Simulation summary

Si2GeO6 [C2, monoclinic]
functional: PBEsol
energy of mixing from SiO2 and GeO2 in the P3221 structure: 11.19 meV/atom